1. MgVO3 (Cmcm): r2SCAN+U+rVV10 shear modulus 36 GPa, Young's modulus E 97 GPa
2. BaPtO3 (P63mc): r2SCAN meta-GGA shear modulus 28 GPa, Young's modulus E 74 GPa